Calculated properties

W3VN4 (space group Amm2, no. 38) / vdW-DF-cx (remark: doubtful: it includes the strain energy of another functional's geometry) / formation energy per atom: -0.84 eV per atom